First-principles data

Compound  Space group  Case  Functional  Remark  Result
ordered Hf0.5Zr0.5O2  Pc  (Ta_Hf + H_i) complex, polar orthorhombic phase, Hf and Zr in alternate (001) planes, charge +1, spin 1/2, about C1 symmetry, nucleus: O with 1 Hf at 2.12 Å, 2 Zr at 2.15 to 2.23 Å and 1 Ta at 2.22 Å, 2.22 Å from the atom with the most spin  DD-PBE0 on HSE06 geometries  this charge is never the stable one  ¹⁷O isotropic hyperfine coupling constant 0.19 MHz; ¹⁷O anisotropic HFCC A_aniso (A∥ = A_iso + 2A_aniso) -3.65 MHz; ¹⁷O quadrupole coupling constant 0.76 MHz; Voronoi spin population of the atom 0.036 electrons
monoclinic HfO2  -  (Sn_Hf + Sn_Hf) complex, charge -1, spin 1/2, about C1 symmetry, nucleus: O with 2 Hf at 2.01 to 2.10 Å and 1 Sn at 2.06 Å, 2.06 Å from the atom with the most spin  PBEsol on HSE06 geometries  this charge is never the stable one  ¹⁷O isotropic hyperfine coupling constant -51.8 MHz; ¹⁷O anisotropic HFCC A_aniso (A∥ = A_iso + 2A_aniso) -8.90 MHz; ¹⁷O quadrupole coupling constant -2.07 MHz; Voronoi spin population of the atom 0.060 electrons
baddeleyite (ZrO2)  -  (F_O + Si_Zr) complex, charge 0, spin 1/2, on the O site with 4 Zr at a mean 2.21 Å, about C1 symmetry, nucleus: O with 3 Zr at 2.07 to 2.15 Å, 2.85 Å from the atom with the most spin  r²SCAN on HSE06 geometries  this charge is never the stable one; in a test radical the isotropic part was over 25% off the all-electron value  ¹⁷O isotropic hyperfine coupling constant -28.2 MHz; ¹⁷O anisotropic HFCC A_aniso (A∥ = A_iso + 2A_aniso) -2.64 MHz
corundum (Al2O3)  -  (C_Al + La_Al) complex, charge 0, spin 1/2, about C1 symmetry, nucleus: O with 1 C at 1.42 Å and 3 Al at 1.90 to 2.11 Å, 1.42 Å from the atom with the most spin  r²SCAN on HSE06 geometries  in a test radical the isotropic part was over 25% off the all-electron value  ¹⁷O isotropic hyperfine coupling constant -43.3 MHz; ¹⁷O anisotropic HFCC A_aniso (A∥ = A_iso + 2A_aniso) -10.9 MHz
rock-salt MgO  -  Hg_Mg, charge +1, spin 1/2, about D4h symmetry, nucleus: O with 5 Mg at 2.09 to 2.17 Å and 1 Hg at 2.17 Å, 2.17 Å from the atom with the most spin, mean of 4 alike  DD-PBE0 on HSE06 geometries  -  ¹⁷O isotropic hyperfine coupling constant -41.3 MHz; ¹⁷O anisotropic HFCC A_aniso (A∥ = A_iso + 2A_aniso) -32.7 MHz; ¹⁷O quadrupole coupling constant -5.98 MHz; Voronoi spin population of the atom 0.189 electrons
alpha-quartz SiO2  P3221  N on O's site next to interstitial Na, charge +1, spin 1/2, about C1 symmetry, nucleus: O with 2 Si at 1.60 to 1.61 Å, 2.69 Å from the atom with the most spin  DD-PBE0 on HSE06 geometries  -  ¹⁷O isotropic hyperfine coupling constant -3.25 MHz; ¹⁷O anisotropic HFCC A_aniso (A∥ = A_iso + 2A_aniso) -3.17 MHz; ¹⁷O quadrupole coupling constant -5.45 MHz; Voronoi spin population of the atom 0.015 electrons
monoclinic Ga2O3  -  (Ca_Ga + Si_Ga) complex, charge +1, spin 1/2, on the Ga site with 4 O at a mean 1.84 Å and the Ga site with 6 O at a mean 2.00 Å, about C1 symmetry, nucleus: O with 3 Ga at 1.84 to 1.96 Å, 2.84 Å from the atom with the most spin  r²SCAN on HSE06 geometries  in a test radical the isotropic part was over 25% off the all-electron value  ¹⁷O isotropic hyperfine coupling constant -14.2 MHz; ¹⁷O anisotropic HFCC A_aniso (A∥ = A_iso + 2A_aniso) -13.0 MHz